r²SCAN predicts that SrPdTe (space group F-43m, No. 216) has a volume of 27.2 Å³/atom.
GGA-PBEsol predicts that HfNb₂N (space group P4/nmm, No. 129) has a volume of 14.7 Å³/atom.
r²SCAN predicts that Ba2SrCaCd (space group P4/mmm) has a volume of 55.7 Å³/atom.
r²SCAN predicts that Cu₂SnTe₃ (space group Imm2, No. 44) (+0.8% equibiaxial strain in (001)) has a volume of 28.9 Å³/atom.
MS-PBEl predicts that CaCo₂Si₂N (space group I4/mmm, No. 139) has a volume of 13.7 Å³/atom.
HSE06 predicts that ScGe2 (space group Cmcm) has a volume of 18.3 Å³/atom.
LDA gives InSnI2Br (space group Cm) (remark: doubtful: it relaxed to a cell whose proportions differ from the given one's by over 8%) a volume of 35.4 Å³/atom.
MACE-MPA-0+D3(BJ) (machine-learned potential) gives carbon ditelluride (space group Pa-3, No. 205) a volume of 33.9 Å³/atom.
BEEF-vdW gives Pb₃SnS₄ (space group R-3m, No. 166) a volume of 27.3 Å³/atom.
GGA-PBEsol predicts that La₂Ir₂Cu (space group Immm, No. 71) has a volume of 20.7 Å³/atom.
AM05 predicts that SnZnS₂ (space group P-3m1, No. 164) has a volume of 19.8 Å³/atom.
r²SCAN+D3(BJ) gives CsSrH₂F (space group P4/mmm, No. 123) a volume of 22.0 Å³/atom.
optB88-vdW gives BiSb3 (space group R-3m) a volume of 35.5 Å³/atom.
SevenNet-l3i5 (machine-learned potential) gives Mg₂ZnCdTe₄ (space group Pm, No. 6) a volume of 33.8 Å³/atom.
r²SCAN-L gives CuAuSn (space group F-43m, No. 216) a volume of 19.5 Å³/atom.
r²SCAN+rVV10 predicts that YZn₃Ru₂ (space group Cmmm, No. 65) has a volume of 16.2 Å³/atom.